First-principles data

the gas-phase dissociative ionization e⁻ + CrO2Cl2 → CrOCl2⁺ + O + 2 e⁻ by r2SCAN-D4//ωB97X-D3(BJ) (remark: not checked against measurements; the double hybrid and the other functionals disagree) -> 0 K thermochemical threshold energy 14.72 eV
electron-impact dissociative attachment of CH₃CHFCH₃ gas forming CH₃CHFCH₂ and H⁻, parent molecule: 2-fluoropropane by B2GP-PLYP-D3(BJ)//ωB97X-D3(BJ) (remark: not checked against measurements) -> 0 K thermochemical threshold energy 3.78 eV
gas-phase dissociative ionization e⁻ + SiH(OMe)2 → Si(OMe)2⁺ + H + 2 e⁻ by ωB97M-V//ωB97X-D3(BJ) (remark: not checked against measurements) -> 0 K thermochemical threshold energy 10.15 eV
gas-phase dissociative ionization e⁻ + ZnMe(OPh) → ZnMe + OPh⁺ + 2 e⁻ by B2GP-PLYP-D3(BJ)//ωB97X-D3(BJ) (remark: not checked against measurements) -> 0 K thermochemical threshold energy 11.77 eV
gas-phase dissociative electron attachment e⁻ + SiH3(nBu) → SiH2(nBu) + H⁻ by CCSD(T)//ωB97X-D3(BJ) (remark: not checked against measurements) -> 0 K thermochemical threshold energy 3.23 eV
appearance of Cl⁺ from gaseous La(SiH₃)Cl₂ under electron impact (co-products: La(SiH₃)Cl + 2 e⁻) by CCSD(T)//ωB97X-D3(BJ) (remark: not checked against measurements) -> 0 K thermochemical threshold energy 18.19 eV
formation of the CO⁺/MnCl(CO)⁻ ion pair in electron collisions with free MnCl(CO)₂ molecules by ωB97M-V//ωB97X-D3(BJ) (remark: not checked against measurements; spin-contaminated) -> 0 K thermochemical threshold energy 13.73 eV
appearance of H⁺ from gaseous SiHBrI under electron impact (co-products: SiBrI + 2 e⁻) by ωB97M-V//ωB97X-D3(BJ) (remark: not checked against measurements) -> 0 K thermochemical threshold energy 15.40 eV
gas-phase dissociative ionization e⁻ + MoCp(allyl)(CO)2 → Mo(allyl)(CO)2 + Cp⁺ + 2 e⁻ by PBE0-D3(BJ)//ωB97X-D3(BJ) (remark: not checked against measurements; a ground state's spin is unsure) -> 0 K thermochemical threshold energy 12.99 eV
gas-phase dissociative ionization e⁻ + Si(OMe)3(OEt) → Si(OMe)2(OEt) + OCH3⁺ (rearranged) + 2 e⁻ by B2GP-PLYP-D3(BJ)//ωB97X-D3(BJ) (remark: not checked against measurements) -> 0 K thermochemical threshold energy 12.49 eV
the gas-phase dissociative ionization e⁻ + GaCl2(OSiH3) → GaCl2⁺ + SiH3O + 2 e⁻ by ωB97M-V//ωB97X-D3(BJ) (remark: not checked against measurements) -> 0 K thermochemical threshold energy 12.47 eV
appearance of F⁺ from gaseous BOF₂ under electron impact (co-products: BOF + 2 e⁻) by ωB97M-V//ωB97X-D3(BJ) (remark: not checked against measurements) -> 0 K thermochemical threshold energy 20.58 eV